Computed values

a (100)-oriented Rh₂YB₂C surface (I4/mmm, no. 139) (3.7 Å slab) was studied in r2SCAN+SOC, where its electronic DOS in a window of about ±0.2 eV centered on the Fermi energy equals 0.361 states/eV per atom.
The (110) surface of MgPd2Zn (P4/mmm) (6.2 Å film) was studied in vdW-DF3-opt1 (remark: doubtful), where its electronic DOS in a window of about ±0.2 eV centered on the Fermi energy equals 0.387 states/eV per atom.